amorphous tin zirconium germanium oxide (Sn0.8Zr0.14Ge0.06O2) by r²SCAN+rVV10 (remark: a learned potential made the glass; this method failed its lab check; its conductivities tend to be low) -> 600 K thermal conductivity by the Allen-Feldman (AF) method 0.970 W/m-K
amorphous Si67B21H12 at 2.285 g/cm³ by r²SCAN+rVV10 (remark: a learned potential made the glass; this method failed its lab check; its conductivities tend to be low) -> 600 K thermal conductivity by the Allen-Feldman (AF) method 0.736 W/m-K
amorphous Sn–Si–S (10 at.% Sn, 5 at.% Si and 85 at.% S) by r²SCAN+rVV10 (remark: a learned potential made the glass; this method failed its lab check; its conductivities tend to be low) -> 100 K thermal conductivity by the Allen-Feldman (AF) method 0.148 W/m-K, 150 K thermal conductivity by the Allen-Feldman (AF) method 0.159 W/m-K, 200 K thermal conductivity by the Allen-Feldman (AF) method 0.164 W/m-K, 250 K thermal conductivity by the Allen-Feldman (AF) method 0.167 W/m-K, 400 K thermal conductivity by the Allen-Feldman (AF) method 0.170 W/m-K, 500 K thermal conductivity by the Allen-Feldman (AF) method 0.171 W/m-K
amorphous La71Zr29 oxide by r²SCAN+rVV10 (remark: a learned potential made the glass; this method failed its lab check; its conductivities tend to be low) -> 600 K thermal conductivity by the Allen-Feldman (AF) method 0.844 W/m-K